DFT results

Task: estimate the r2SCAN+rVV10 result for ClOF3 (space group No. 2).
Answer: enthalpy of formation -0.58 eV/atom